{"compound": "As3KZn4", "space_group": "P4/mmm, tetragonal", "method": "r2SCAN meta-GGA", "modulus of elasticity in shear [GPa]": 18, "Young's modulus [GPa]": 47}
{"compound": "CrN3V2", "space_group": "P-62m, hexagonal", "method": "DFT (PBE)", "modulus of elasticity in shear [GPa]": 258.1, "Young's modulus [GPa]": 618}
{"compound": "NaB4CN3", "space_group": "Cmcm", "method": "r2SCAN meta-GGA", "modulus of elasticity in shear [GPa]": 68, "Young's modulus [GPa]": 167}
{"compound": "CdAs", "space_group": "P42/mnm", "method": "r2SCAN+rVV10", "modulus of elasticity in shear [GPa]": 21, "Young's modulus [GPa]": 56}
{"compound": "protactinium(IV) chloride", "space_group": "I41/amd, tetragonal", "method": "r2SCAN meta-GGA", "modulus of elasticity in shear [GPa]": 19.5, "Young's modulus [GPa]": 50}
{"compound": "SeSiTh", "space_group": "I4/mmm, tetragonal", "method": "r2SCAN meta-GGA", "modulus of elasticity in shear [GPa]": 59, "Young's modulus [GPa]": 147}
{"compound": "CoIn5Y", "space_group": "P4/mmm, tetragonal", "method": "r2SCAN meta-GGA", "modulus of elasticity in shear [GPa]": 40, "Young's modulus [GPa]": 103}
{"compound": "LaPtSi3", "space_group": "I4mm, tetragonal", "method": "r2SCAN meta-GGA", "modulus of elasticity in shear [GPa]": 64, "Young's modulus [GPa]": 164}